DFT results

Hf3CuAl3Si2 (P-62m) was studied in rVV10, where its formation energy equals -0.47 eV/atom. Within HSE06 hybrid DFT, Zr4CuPd3Al4 (P2/m) is found to have a formation energy of -0.74 eV/atom. Sc2AlHg (Fm-3m) was studied in RPA@r2SCAN, where its formation energy equals -0.42 eV/atom. Within DFT-LDA, Au2ZnGa2 (P-3m1) (remark: doubtful: it includes the strain energy of another functional's geometry) is found to have a formation energy of -0.20 eV/atom. Within r2SCAN meta-GGA, LaAsO3 (R3m) is found to have a formation energy of -2.53 eV/atom. Within HSE06 hybrid DFT, Sc3GaN (Pm-3m) (remark: doubtful: it includes the strain energy of another functional's geometry) is found to have a formation energy of -1.26 eV/atom. Within OFR2, In2MnHgF6 (Fm-3m) (remark: doubtful: it includes the strain energy of another functional's geometry) is found to have a formation energy of -1.81 eV/atom. Within SCAN+rVV10, AgCuSn2 (P4/mmm) is found to have a formation energy of 0.20 eV/atom.